Simulation summary

SnV2 (I4/mmm), (100) facet, 8.1-Å-thick slab by HSE (remark: doubtful: it includes the strain energy of another functional's geometry) → surface energy γ 2.1 J/m2
AuInSc (P-6m2), (11-20) facet, 4.7-Å-thick slab by HISS (remark: doubtful: it includes the strain energy of another functional's geometry) → surface energy γ 1.2 J/m2
NY5 (R-3m), (11-20) facet, 3.5-Å-thick slab by r²SCAN → surface energy γ 1.1 J/m2
SeZr2 (P63/mmc), (11-20) facet, 3.5-Å-thick slab by r²SCAN → surface energy γ 1.4 J/m2
MoW2 (I4/mmm), (001) facet, 9.4-Å-thick slab by r2SCAN+SOC → surface energy γ 4.4 J/m2
Ce2O2S (P-3m1), (11-20) facet, 3.9-Å-thick slab by HSE (remark: doubtful: it includes the strain energy of another functional's geometry) → surface energy γ 0.8 J/m2
CuSnZr (P63mc), (11-20) facet, 6.6-Å-thick slab by MACE-MPA-0 (machine-learned potential) → surface energy γ 1.3 J/m2
Pd3Rb2S4 (Fddd), (010) facet, 10.7-Å-thick slab by DFT-LDA (remark: doubtful: it includes the strain energy of another functional's geometry) → surface energy γ 1.0 J/m2